Computed values

According to PBE+D3(BJ), a two-dimensional (2D) nanosheet of ZrSSe in P-3m1 (1 layer) has an ionization energy of 5.8 eV.